DFT results

PET-OMat-S+D3(BJ) (machine-learned potential) run on Au3NbSe3Te (space group R3m, rhombohedral) finished: min. optical phonon freq. at Γ (imag. as negative) = 30.06 cm⁻¹
PET-OMat-S (machine-learned potential) run on WTa3Co7Cu (space group P3m1) finished: min. optical phonon freq. at Γ (imag. as negative) = -35.10 cm⁻¹
PBEsol run on Mn3NbFe2 (space group P4/mmm, tetragonal) finished: min. optical phonon freq. at Γ (imag. as negative) = 124.1 cm⁻¹
EAM (force field) run on Ti3Mo13 (space group Amm2, orthorhombic) finished: min. optical phonon freq. at Γ (imag. as negative) = 145.0 cm⁻¹